SiO2(101) surface (α-cristobalite) bearing 4.9 OH/nm² as single silanols, reaction O-Ni(C5H5)* + N2H4 → O-Ni(NHNH2)* + CpH (co-reactant's ligand exchange; following O-H* + NiCp2 → O-Ni(C5H5)* + CpH; the grafted Ni is bonded to one O of the surface), lateral cell area of 1.63 nm² by transition-state theory on HSE06-D3(BJ)//r²SCAN+rVV10 (remark: r2SCAN+rVV10 missed its lab check on barriers; the products lie above the transition state) => log10 of the gas-surface reaction rate in s⁻¹ per free site at a reactant gas pressure of 1 Torr and 200 °C -4.7, log10 of the gas-surface reaction rate in s⁻¹ per free site at a reactant gas pressure of 1 Torr and 300 °C -3.8, log10 of the gas-surface reaction rate in s⁻¹ per free site at a reactant gas pressure of 1 Torr and 400 °C -3.1, log10(k/s⁻¹) from the adsorbed state at 100 °C -8.5, log10(k/s⁻¹) from the adsorbed state at 200 °C -4.1, log10(k/s⁻¹) from the adsorbed state at 300 °C -1.2